{"formula": "bare amorphous InGaZnO4", "case": "surface Zn atom (bonded to 3 O, and to N of the adsorbate; 1.5 Å below the adsorbate-free surface's top heavy atom) beside intact adsorbed Zr(NMe2)4, coverage 0.86 per nm²", "xc": "PBEsol ΔSCF on r2SCAN+rVV10 geometries", "remark": "its lab check passed, but had no case like this; one small patch, and a learned potential made the glass; partly dissociated, with a bond stretched by over 18%; its calibration, in a metal, may not carry over", "BE(Zn 2p3/2) relative to E_vac of the surface prior to adsorption (single-line experimental calibration) [eV]": 1027.28}
{"formula": "fluorinated wurtzite ZnO(10-10), with 11.9 F per nm²", "case": "surface Zn atom (bonded to 2 F and O, and to Cl of the adsorbate; 1.4 Å below the adsorbate-free surface's top heavy atom) beside reacted HfCl4 (split into Cl3Hf (on F, O and Zn) and Cl (on Zn)), coverage 0.75 × 10¹⁴ cm⁻²", "xc": "r2SCAN ΔSCF on r2SCAN+rVV10 geometries", "remark": "its lab check passed, but had no case like this; the surface is metastable, as it has a lower form; its calibration, in a metal, may not carry over; other products may be lower", "BE(Zn 2p3/2) relative to E_vac of the surface prior to adsorption (single-line experimental calibration) [eV]": 1029.13}
{"formula": "hydroxylated anatase TiO2(001), with 4.7 terminal OH per nm²", "case": "Zn atom (in C2H5Zn; bonded to C, and to 2 O of the surface) of the adsorbed product of the step O-H* + ZnEt2 → O-ZnEt* + C2H6, coverage 0.78 per nm²", "xc": "HSE06 ΔSCF on r2SCAN+rVV10 geometries", "remark": "its lab check passed, but had no case like this; the real surface's full reconstruction is left out; its calibration, in a metal, may not carry over; the product may have lower forms", "BE(Zn 2p3/2) relative to E_vac of the surface prior to adsorption (single-line experimental calibration) [eV]": 1027.44}
{"formula": "bare (110) face of RuAl", "case": "Zn atom (in CH3Zn; bonded to C, and to 2 Ru of the surface) of reacted ZnMe2 (split into CH3Zn (on Ru) and CH3 (on Al and Ru)), coverage 1.00 × 10¹⁴ cm⁻²", "xc": "PBEsol ΔSCF on r2SCAN+rVV10 geometries", "remark": "its lab check passed, but had no case like this; its calibration, in a metal, may not carry over; other products may be lower", "Zn 2p3/2 XPS peak position on a Fermi-referenced binding-energy scale calibrated with one measured line [eV]": 1020.89}
{"formula": "bare GaAs(110)", "case": "Zn atom (in C2H5Zn; bonded to C, and to As of the surface) of reacted ZnEt2 (split into C2H5Zn (on As) and C2H5 (on Ga)), coverage 0.74 per nm²", "xc": "PBEsol ΔSCF on r2SCAN+rVV10 geometries", "remark": "its lab check passed, but had no case like this; its calibration, in a metal, may not carry over; other products may be lower", "BE(Zn 2p3/2) relative to E_vac of the surface prior to adsorption (single-line experimental calibration) [eV]": 1027.20}
{"formula": "silanol-terminated SiO2 (α-cristobalite, (101) face) with 4.9 single ≡Si–OH sites per nm²", "case": "Zn atom (in Cl3HfOZn; bonded to O, and to O of the surface) of the adsorbed product of the step Zn-O-H* + HfCl4 → Zn-O-HfCl3* + HCl (earlier: ZnMe2 binds at O-H and loses Me as CH4, then H2O replaces the grafted group's Me with OH, releasing CH4), coverage 0.61 × 10¹⁴ cm⁻²", "xc": "r2SCAN ΔSCF on r2SCAN+rVV10 geometries", "remark": "its lab check passed, but had no case like this; its calibration, in a metal, may not carry over; the product may have lower forms", "BE(Zn 2p3/2) relative to E_vac of the surface prior to adsorption (single-line experimental calibration) [eV]": 1028.24}
{"formula": "uncovered (111) face of iridium", "case": "Zn atom (in C2H5Zn; bonded to C, and to 3 Ir of the surface) of reacted ZnEt2 (split into C2H5Zn (on Ir) and C2H5 (on Ir)), coverage 0.98 × 10¹⁴ cm⁻²", "xc": "RPBE ΔSCF on r2SCAN+rVV10 geometries", "remark": "its lab check passed, but had no case like this; its calibration, in a metal, may not carry over; other products may be lower", "Zn 2p3/2 XPS peak position on a Fermi-referenced binding-energy scale calibrated with one measured line [eV]": 1020.78}
{"formula": "gaseous diisopropylzinc (Zn(iPr)2)", "case": "Zn atom (bonded to 2 C), isolated molecular species", "xc": "r2SCAN ΔSCF on r2SCAN+rVV10 geometries", "remark": "its lab check passed, but lacked some of these elements; its calibration, in a metal, may not carry over", "zinc 2p3/2 ionisation energy referred to the vacuum level and calibrated against one measured line [eV]": 1028.25}
{"formula": "uncovered (0001) face of ruthenium", "case": "Zn atom (bonded to 3 Ru of the surface) of the adsorbed product of the step ZnEt* → Zn* + Et* (earlier: ZnEt2 dissociates at its bond to Et), coverage 0.99 × 10¹⁴ cm⁻²", "xc": "r2SCAN ΔSCF on r2SCAN+rVV10 geometries", "remark": "its lab check passed, but had no case like this; its calibration, in a metal, may not carry over; the product may have lower forms", "Zn 2p3/2 XPS peak position on a Fermi-referenced binding-energy scale calibrated with one measured line [eV]": 1021.19}
{"formula": "uncovered (111) face of rhodium", "case": "Zn atom (in CH3Zn; bonded to C, and to 3 Rh of the surface) of reacted ZnMe2 (split into CH3Zn (on Rh) and CH3 (on Rh)), coverage 1.01 × 10¹⁴ cm⁻²", "xc": "RPBE ΔSCF on r2SCAN+rVV10 geometries", "remark": "its lab check passed, but had no case like this; its calibration, in a metal, may not carry over; other products may be lower", "Zn 2p3/2 XPS peak position on a Fermi-referenced binding-energy scale calibrated with one measured line [eV]": 1020.79}
{"formula": "uncovered (110) face of molybdenum", "case": "Zn atom (bonded to 4 Mo of the surface) of the adsorbed product of the step ZnEt* → Zn* + Et* (earlier: ZnEt2 dissociates at its bond to Et), coverage 0.89 × 10¹⁴ cm⁻²", "xc": "PBEsol ΔSCF on r2SCAN+rVV10 geometries", "remark": "its lab check passed, but had no case like this; its calibration, in a metal, may not carry over; the product may have lower forms", "Zn 2p3/2 XPS peak position on a Fermi-referenced binding-energy scale calibrated with one measured line [eV]": 1021.15}